FeSi(100) [P213] on a ZrO2(111) [Fm-3m] substrate, lattice match 2 by r2SCAN+rVV10 → ideal work of separation 1.67 J/m², shortest interatomic distance across the interface 1.72 Å, interface dipole 0.105 eV